Simulation summary

compound & symmetry & case & observed & functional & remark & result \\
\hline
α-quartz GeO₂ & P3₁21 & - & band gap 6.6 eV (hexagonal, quartz type) & DFT (r2SCAN) & - & calculated E_g (direct) 4.368 eV \\
strontium copper nickel arsenide SrCuNiAs₂ & I4̄m2 & - & - & DFT (PBEsol) & - & volume 17.6 Å^3/atom \\
TiSTe & - & neutral Te vacancy in a sheet, under +3% of biaxial strain in its plane, 36-atom cell & - & HSE03 & doubtful & ionization potential 5.22 eV \\
ordered PdGe₀.₅Si₀.₅ & Pmn2₁ & - & - & DFT (PBEsol) & doubtful: it includes the strain energy of another functional's geometry & formation energy per atom -0.51 eV/atom \\
ordered Hf₀.₅Zr₀.₅(112̄0) slab & P6̄m2 & 16.1 Å thick & - & DFT (PBE) & - & E_vac − E_F 3.10 eV \\
MgZnSe2 & P63mc & (10-10) surface, 3.6 Å film & - & HSE06@PBE & - & calculated E_gap 3.41 eV \\
lutetium vanadium sulfide LuVS₆ & Pm & - & - & vdW-DF-cx & doubtful: it includes the strain energy of another functional's geometry & formation energy per atom -1.04 eV/atom \\
yttrium gallium aluminum nitride YGaAlN₃ & P2₁ & (100) slab, 5.1 Å thick & - & HSE06@PBE & - & conduction band minimum below the vacuum level 1.71 eV \\